1. rhombohedral HfTaN$_{3}$ (hafnium tantalum nitride) (space group R-3), (11-20) slab: r²SCAN specific surface energy 1.78 J/m²
2. monoclinic Ti$_{8}$TaW$_{11}$N$_{20}$ (titanium tantalum tungsten nitride) (space group Pm), (20-3) slab: r²SCAN specific surface energy 2.81 J/m²
3. perovskite-type YRh$_{3}$B (space group Pm-3m), (111) slab: GGA-PBEsol specific surface energy 2.36 J/m²
4. orthorhombic Ru$_{2}$Ir$_{3}$B$_{3}$ (ruthenium iridium boride) (space group Amm2), (013) slab: r²SCAN specific surface energy 2.49 J/m²
5. tetragonal CuMgZnAlS$_{4}$ (space group I-4), (102) slab: r²SCAN specific surface energy 0.67 J/m²
6. Ac3SnS2 (space group Pmma), (010) surface: r²SCAN specific surface energy 0.53 J/m²
7. rhombohedral MgB$_{2}$N$_{2}$ (space group R-3m), (10-14) slab: r2SCAN+rVV10 specific surface energy 0.72 J/m²
8. orthorhombic NaLi$_{3}$TiTeSe$_{3}$ (space group Pnma), (100) slab: r2SCAN+rVV10 specific surface energy 0.31 J/m²
9. tetragonal BaSnAs$_{2}$ (barium tin arsenide) (space group I-42d), (001) slab: r2SCAN+rVV10 specific surface energy 0.65 J/m²
10. Zr6ReZn5 (space group Cmmm), (010) surface: r²SCAN specific surface energy 1.77 J/m²
11. monoclinic CaAlCrO$_{4}$ (calcium aluminum chromium oxide) (space group P2$_{1}$/m), (010) slab: r²SCAN specific surface energy 1.16 J/m²
12. tetragonal HfWC$_{2}$ (hafnium tungsten carbide) (space group I4$_{1}$/amd), (100) slab: r²SCAN specific surface energy 1.45 J/m²